DFT results

| formula | system | functional | remark | mixing enthalpy ΔH_mix with respect to InAlSTe2 and ScAlSTe2 in the same 2D structure [meV/atom] |
|---|---|---|---|---|
| ScIn2Al3S3Te6 | sheet | DFT (PBE) | doubtful: the cell and its end members may not have kept one structure | 9.677 |